With DFT-r2SCAN, we obtain for RhPS (space group P2₁3) a formation enthalpy of -0.86 eV atom⁻¹. Calculations on SrZn₂Y (space group Fm3̄m) with PET-OMat-S (machine-learned potential) yield a formation enthalpy of -0.21 eV atom⁻¹. With DFT-r2SCAN, we obtain for MgHgSn2As3P (space group P1) a formation enthalpy of -0.23 eV atom⁻¹. With DFT-r2SCAN, we obtain for CaIr₃B (space group Pm3̄m) a formation enthalpy of -0.36 eV atom⁻¹. With DFT-r2SCAN, we obtain for NiCuAl (space group Imma) a formation enthalpy of -0.09 eV atom⁻¹. Calculations on Zr₅TaSi₄ (space group P4/m) with PET-OMAD-S (machine-learned potential) yield a formation enthalpy of -0.93 eV atom⁻¹. Calculations on HgIn4As4Se (space group R3m) with DFT-PBEsol yield a formation enthalpy of -0.20 eV atom⁻¹. Calculations on Ce₂N₂Te (space group P3̄m1) with DFT-PBEsol yield a formation enthalpy of -1.53 eV atom⁻¹. Calculations on Co₃V₂O₈ (space group P1̄) with DFT-PBEsol yield a formation enthalpy of -1.59 eV atom⁻¹. With DFT-HSE06, we obtain for FeB-type HfSi (space group Pnma) a formation enthalpy of -0.88 eV atom⁻¹. Experimentally, it has a formation enthalpy of -34 kcal/mol (298 K, listed as formation energy). Calculations on V₄InGeN₂ (space group P6̄m2) with DFT-HSE06 (remark: doubtful: it includes the strain energy of another functional's geometry) yield a formation enthalpy of -0.71 eV atom⁻¹. Calculations on Mg₄GeTe₃S₂ (space group Cm) with DFT-PBEsol yield a formation enthalpy of -0.85 eV atom⁻¹. With BEEF-vdW, we obtain for Sn₃Si₂C₃ (space group Fmm2) a formation enthalpy of 0.62 eV atom⁻¹. Calculations on Ta₄InC₂P (space group P6̄m2) with DFT-PBEsol yield a formation enthalpy of -0.66 eV atom⁻¹. Calculations on As4S5 (space group P21) with rVV10 yield a formation enthalpy of -0.18 eV atom⁻¹. With DFT-r2SCAN, we obtain for PbB₂S₄ (space group I422) a formation enthalpy of -0.57 eV atom⁻¹.